Computed values

## RbKTl₂O₂ (space group Cm)
r2SCAN shifted to the HSE06 gap results
n (λ = 589 nm, E at 10° to c): 2.31
589 nm refractive index along an indicatrix axis inclined at 27° to a: 2.35
n (E ∥ b, λ = 589 nm): 2.37

## BaDy₂CoO₅ (space group Immm)
r2SCAN+U shifted to the HSE06 gap results
RI at 589 nm (along a): 2.09
n (E ∥ b, λ = 589 nm): 2.06
c-axis refractive index at 589 nm: 2.08

## PbCuScS₃ (space group Cmcm)
r2SCAN shifted to the HSE06 gap with spin–orbit coupling results
RI at 589 nm (along a): 3.63
n (E ∥ b, λ = 589 nm): 3.53
c-axis refractive index at 589 nm: 3.58

## K₃Sc₃HfS₈ (space group R3̄m)
r2SCAN shifted to the HSE06 gap results
ordinary index no at 589 nm (E ⊥ c): 2.53
c-axis refractive index at 589 nm: 2.26

## RbAgNiF₆ (space group P312)
r2SCAN+U shifted to the HSE06 gap results
ordinary index no at 589 nm (E ⊥ c): 1.93
c-axis refractive index at 589 nm: 1.63

## Cs₂PdI₂Cl₄ (space group I4/mmm)
r2SCAN+rVV10 shifted to the HSE06 gap results
ordinary index no at 589 nm (E ⊥ c): 2.18
c-axis refractive index at 589 nm: 3.03

## KCuPO4 (space group P21)
r2SCAN shifted to the HSE06 gap results
589 nm refractive index along an indicatrix axis inclined at 43° to a: 1.65
n (E ∥ b, λ = 589 nm): 1.70
n (λ = 589 nm, E at 40° to c): 1.70

## C24H34O14 (space group P-1)
r2SCAN+rVV10 shifted to the HSE06 gap results
589 nm refractive index along an indicatrix axis inclined at 18° to a: 1.53
n (λ = 589 nm, E at 43° to c): 1.70
refractive index for 589 nm light polarised at an angle of 42° to the b-axis: 1.72

## tavorite-type LiV(PO₄)F
r2SCAN+U shifted to the HSE06 gap results
n (λ = 589 nm, E at 10° to c): 1.65
589 nm refractive index along an indicatrix axis inclined at 38° to a: 1.75
refractive index for 589 nm light polarised at an angle of 42° to the b-axis: 1.76

## AgH₃C₅O₃S (space group P1̄)
r2SCAN shifted to the HSE06 gap results
589 nm refractive index along an indicatrix axis inclined at 29° to a: 1.73
refractive index for 589 nm light polarised at an angle of 41° to the b-axis: 2.01
refractive index for 589 nm light polarised at an angle of 58° to the b-axis: 2.14

## GdSeF (space group P4/nmm)
r2SCAN shifted to the HSE06 gap results
ordinary index no at 589 nm (E ⊥ c): 2.86
c-axis refractive index at 589 nm: 2.51

## Ba₄SrMn₂O₉ (space group P321)
r2SCAN+U shifted to the HSE06 gap results
ordinary index no at 589 nm (E ⊥ c): 2.12
c-axis refractive index at 589 nm: 2.21

## C₈H₁₂Cl₂N₂O₂ (space group P1̄)
r2SCAN+rVV10 shifted to the HSE06 gap results
refractive index for 589 nm light polarised at an angle of 30° to the b-axis: 1.60
n (λ = 589 nm, E at 25° to c): 1.71
589 nm refractive index along an indicatrix axis inclined at 30° to a: 1.74

## CsRb₂KAu₄ (space group R3̄m)
r2SCAN shifted to the HSE06 gap results
ordinary index no at 589 nm (E ⊥ c): 3.34
c-axis refractive index at 589 nm: 3.33

## LiBaCoH₆ (space group P312)
r2SCAN shifted to the HSE06 gap results
ordinary index no at 589 nm (E ⊥ c): 1.95
c-axis refractive index at 589 nm: 1.99

## C14H14O2S2 (space group P-1)
r2SCAN+rVV10 shifted to the HSE06 gap results
n (λ = 589 nm, E at 41° to c): 1.62
refractive index for 589 nm light polarised at an angle of 22° to the b-axis: 1.96
589 nm refractive index along an indicatrix axis inclined at 45° to a: 2.14

## Y₄Ga₂O₉ (space group Pbcn)
r2SCAN shifted to the HSE06 gap results
RI at 589 nm (along a): 1.94
n (E ∥ b, λ = 589 nm): 1.96
c-axis refractive index at 589 nm: 1.98

## RbC₂N₇O₆ (space group P1̄)
r2SCAN shifted to the HSE06 gap results
n (λ = 589 nm, E at 42° to c): 1.66
refractive index for 589 nm light polarised at an angle of 20° to the b-axis: 1.70
589 nm refractive index along an indicatrix axis inclined at 47° to a: 1.81

## NaPtPaS3 (space group Cmcm)
r2SCAN shifted to the HSE06 gap results
RI at 589 nm (along a): 3.38
n (E ∥ b, λ = 589 nm): 2.98
c-axis refractive index at 589 nm: 4.42

## Tl2ZnSnTe4 (space group I-42m)
r2SCAN+rVV10 shifted to the HSE06 gap results
ordinary index no at 589 nm (E ⊥ c): 4.13
c-axis refractive index at 589 nm: 5.35

## Ga₂V₂O₇ (space group C2/c)
r2SCAN+U shifted to the HSE06 gap results
n (λ = 589 nm, E at 37° to c): 2.06
n (E ∥ b, λ = 589 nm): 2.13
589 nm refractive index along an indicatrix axis inclined at 22° to a: 3.12

## EuPdF6 (space group R-3)
r2SCAN shifted to the HSE06 gap results
ordinary index no at 589 nm (E ⊥ c): 2.77
c-axis refractive index at 589 nm: 3.07

## C₁₉H₁₂O₂S (space group P1̄)
r2SCAN+rVV10 shifted to the HSE06 gap results
refractive index for 589 nm light polarised at an angle of 22° to the b-axis: 1.60
589 nm refractive index along an indicatrix axis inclined at 23° to a: 2.19
n (λ = 589 nm, E at 26° to c): 3.56

## johannsenite (CaMnSi₂O₆)
r2SCAN+U shifted to the HSE06 gap results
n (λ = 589 nm, E at 36° to c): 1.70
n (E ∥ b, λ = 589 nm): 1.72
589 nm refractive index along an indicatrix axis inclined at 51° to a: 1.74
measured: refractive index = 1.708 (johannsenite, at 589 nm, middle principal value)